Calculated properties

Crystal, Symmetry, System, Theory, Result
TaW3, Fm-3m, -, G0W0@r²SCAN, "G0W0 electron lifetime at 2 eV 21.0 fs; electron λ_inel (2 eV, G₀W₀) 16.9 nm; electron λ_inel (5 eV, G₀W₀) 1.3 nm; inelastic lifetime τ of 2 eV holes in the G0W0 approximation 10.2 fs; hole IMFP at 2 eV (G0W0) 4.5 nm"
CTa, P63/mmc, -, G0W0@r²SCAN, "G0W0 electron lifetime at 2 eV 10.9 fs; electron λ_inel (2 eV, G₀W₀) 6.1 nm; electron λ_inel (5 eV, G₀W₀) 1.1 nm; inelastic lifetime τ of 2 eV holes in the G0W0 approximation 10.6 fs; hole IMFP at 2 eV (G0W0) 6.0 nm"
C2ReSc, P63/mmc, -, G0W0@r²SCAN, "G0W0 electron lifetime at 2 eV 30.1 fs; electron λ_inel (2 eV, G₀W₀) 12.0 nm; electron λ_inel (5 eV, G₀W₀) 1.1 nm"
IrSc3, Cmcm, start: r²SCAN, G0W0@r²SCAN, "G0W0 electron lifetime at 2 eV 2.9 fs; electron λ_inel (2 eV, G₀W₀) 0.6 nm; inelastic lifetime τ of 2 eV holes in the G0W0 approximation 2.8 fs; hole IMFP at 2 eV (G0W0) 1.0 nm; electron λ_inel (5 eV, G₀W₀) 0.2 nm"
AgTe2, P-3m1, -, G0W0@r²SCAN, "G0W0 electron lifetime at 2 eV 2.9 fs; electron λ_inel (2 eV, G₀W₀) 1.6 nm; electron λ_inel (5 eV, G₀W₀) 2.3 nm; inelastic lifetime τ of 2 eV holes in the G0W0 approximation 4.4 fs; hole IMFP at 2 eV (G0W0) 3.9 nm"
AuVO3, Pm-3m, -, G0W0@r²SCAN, "G0W0 electron lifetime at 2 eV 3.3 fs; electron λ_inel (2 eV, G₀W₀) 0.8 nm; electron λ_inel (5 eV, G₀W₀) 0.5 nm; inelastic lifetime τ of 2 eV holes in the G0W0 approximation 0.9 fs; hole IMFP at 2 eV (G0W0) 0.2 nm"
AlAu5Cu4, P4/m, start: r²SCAN, G0W0@r²SCAN, "G0W0 electron lifetime at 2 eV 15.2 fs; electron λ_inel (2 eV, G₀W₀) 17.7 nm; inelastic lifetime τ of 2 eV holes in the G0W0 approximation 19.7 fs; hole IMFP at 2 eV (G0W0) 2.3 nm; electron λ_inel (5 eV, G₀W₀) 3.8 nm"
SnY, Cmcm, -, G0W0@r²SCAN, "G0W0 electron lifetime at 2 eV 7.0 fs; electron λ_inel (2 eV, G₀W₀) 3.4 nm; electron λ_inel (5 eV, G₀W₀) 0.7 nm; inelastic lifetime τ of 2 eV holes in the G0W0 approximation 6.7 fs; hole IMFP at 2 eV (G0W0) 2.1 nm"
Y4MgAg3, Im-3m, start: r²SCAN, G0W0@r²SCAN, "G0W0 electron lifetime at 2 eV 3.5 fs; electron λ_inel (2 eV, G₀W₀) 1.3 nm; inelastic lifetime τ of 2 eV holes in the G0W0 approximation 2.8 fs; hole IMFP at 2 eV (G0W0) 1.7 nm; electron λ_inel (5 eV, G₀W₀) 0.3 nm"
Au5Si3, Pnc2, start: r²SCAN, G0W0@r²SCAN, "G0W0 electron lifetime at 2 eV 12.3 fs; electron λ_inel (2 eV, G₀W₀) 7.4 nm; inelastic lifetime τ of 2 eV holes in the G0W0 approximation 9.3 fs; hole IMFP at 2 eV (G0W0) 4.2 nm; electron λ_inel (5 eV, G₀W₀) 1.4 nm"
Ag2Au3Ga, C2/c, -, G0W0@r²SCAN, "G0W0 electron lifetime at 2 eV 15.3 fs; electron λ_inel (2 eV, G₀W₀) 16.3 nm; electron λ_inel (5 eV, G₀W₀) 3.1 nm; inelastic lifetime τ of 2 eV holes in the G0W0 approximation 16.2 fs; hole IMFP at 2 eV (G0W0) 14.1 nm"
AsTeY2, R-3m, -, G0W0@r²SCAN, "G0W0 electron lifetime at 2 eV 5.5 fs; electron λ_inel (2 eV, G₀W₀) 2.3 nm; electron λ_inel (5 eV, G₀W₀) 0.9 nm; inelastic lifetime τ of 2 eV holes in the G0W0 approximation 22.8 fs; hole IMFP at 2 eV (G0W0) 10.3 nm"